DFT results

formula & symmetry & system & method & remark & result \\
\hline
ordered In₀.₅Ga₁.₅O₃ & #2 & indium vacancy defect (v(In)) & r2SCAN with HSE06 band edges & - & unpaired electrons (charge -2) 1; unpaired electrons (charge -3) 0.00 \\
Mg₂N₃V & #36 & molybdenum on the vanadium site (Mo(V)) & r2SCAN with HSE06 band edges & further charges may be stable & unpaired electrons (charge +1) 0.00; unpaired electrons (charge 0) 1 \\
rhombohedral LaAlO3 & R-3c & Al vacancy & r2SCAN with HSE06 band edges & further charges may be stable & unpaired electrons (charge +3) 0.00; unpaired electrons (charge +1) 0.00; unpaired electrons (charge -2) 1; unpaired electrons (charge -3) 0.00 \\
GaO₆SbSr₂ & #87 & strontium vacancy defect (v(Sr)) & r2SCAN with HSE06 band edges & - & unpaired electrons (charge -1) 1; unpaired electrons (charge -2) 0.00 \\